DFT results

[vdW-DF-cx] cubic K2CaPbBr6 (space group Fm-3m) (remark: doubtful: it includes the strain energy of another functional's geometry): E_f = -1.88 eV per atom
[r2SCAN+SOC] Y3AsS (space group P21/m), on the lattice of Sc3AsS: N(E) within ~0.2 eV of E_F = 0.654 states/eV per atom